Computed values

r2SCAN-D4//ωB97X-D3(BJ) run on gas-phase dipolar dissociation e⁻ + Se(CF3) → CF3⁺ + Se⁻ + e⁻ (remark: not checked against measurements) finished: Eth (thermochemical, 0 K) = 9.65 eV